Calculated properties

Compound	Symmetry	Case	Method	Remark	Surface formation energy [J/m2]
AlCuMgLi	I4̄m2, #119	(114) face	r²SCAN	-	1.07
CuCsTe	R3̄, #148	(101̄1) face	r²SCAN	-	0.16
Mg17Si12	I-43m	(310) surface	r²SCAN	perhaps lowered by a distortion	0.46
Mg4NbV4P15O48	P1	(10-1) surface	r2SCAN+U	may be polar	1.25
Mo₃AlSi₂ON₈H₃	Cm, #8	(001) face	r2SCAN+rVV10	-	0.37
ZrMgCu₂O₄	Pbcm, #57	(010) face	r²SCAN	-	0.89
Lu3CuO6	P-1	(1-10) surface	r2SCAN+U+rVV10	-	1.23
Al₂CuAgTe₄	I4̄, #82	(110) face	r²SCAN	-	0.35